r2SCAN shifted to the HSE06 gap gives Ba4LaIr3O12 in C2/m a computed blueshift of the absorption onset from the bandgap of 0.03 eV, an absorption threshold for vertical transitions at α = 10 μm⁻¹ of 1.35 eV, an α at 589 nm (direct transitions only) of 8.2 per μm and a maximum theoretical PV efficiency for a 0.5-micrometer-thick absorber (direct absorption only) of 32.7 %. r2SCAN+rVV10 shifted to the HSE06 gap predicts that K3Ca2UTe6 in C2/m has a computed blueshift of the absorption onset from the bandgap of 0.06 eV, an absorption threshold for vertical transitions at α = 10 μm⁻¹ of 1.77 eV, an α at 589 nm (direct transitions only) of 9.7 per μm and a maximum theoretical PV efficiency for a 0.5-micrometer-thick absorber (direct absorption only) of 28.5 %. r2SCAN shifted to the HSE06 gap predicts that O3Pt2Rb in #166 has a computed blueshift of the absorption onset from the bandgap of 0.35 eV, an absorption threshold for vertical transitions at α = 10 μm⁻¹ of 3.11 eV, an α at 589 nm (direct transitions only) of 0.00 per μm and a maximum theoretical PV efficiency for a 0.5-micrometer-thick absorber (direct absorption only) of 9.6 %. r2SCAN+rVV10 shifted to the HSE06 gap predicts that AsCa3P in #15 has a computed blueshift of the absorption onset from the bandgap of 0.29 eV, an absorption threshold for vertical transitions at α = 10 μm⁻¹ of 2.39 eV, an α at 589 nm (direct transitions only) of 1.1 per μm and a maximum theoretical PV efficiency for a 0.5-micrometer-thick absorber (direct absorption only) of 20.0 %. r2SCAN+rVV10 shifted to the HSE06 gap gives AgBaLaSe2Te in #63 a computed blueshift of the absorption onset from the bandgap of 0.64 eV, an absorption threshold for vertical transitions at α = 10 μm⁻¹ of 3.35 eV, an α at 589 nm (direct transitions only) of 0.061 per μm and a maximum theoretical PV efficiency for a 0.5-micrometer-thick absorber (direct absorption only) of 11.0 %. r2SCAN+rVV10 shifted to the HSE06 gap predicts that CdCsPmTe3 in #63 (remark: 4f levels left out) has a computed blueshift of the absorption onset from the bandgap of 0.14 eV, an absorption threshold for vertical transitions at α = 10 μm⁻¹ of 2.77 eV, an α at 589 nm (direct transitions only) of 0.00 per μm and a maximum theoretical PV efficiency for a 0.5-micrometer-thick absorber (direct absorption only) of 15.4 %. r2SCAN+rVV10 shifted to the HSE06 gap gives EuIn2S2Se2 in #66 a computed blueshift of the absorption onset from the bandgap of 0.05 eV, an absorption threshold for vertical transitions at α = 10 μm⁻¹ of 2.02 eV, an α at 589 nm (direct transitions only) of 11 per μm and a maximum theoretical PV efficiency for a 0.5-micrometer-thick absorber (direct absorption only) of 26.2 %. r2SCAN shifted to the HSE06 gap gives NaO4Os in #88 a computed blueshift of the absorption onset from the bandgap of 0.37 eV, an absorption threshold for vertical transitions at α = 10 μm⁻¹ of 2.03 eV, an α at 589 nm (direct transitions only) of 1.2 per μm and a maximum theoretical PV efficiency for a 0.5-micrometer-thick absorber (direct absorption only) of 10.8 %.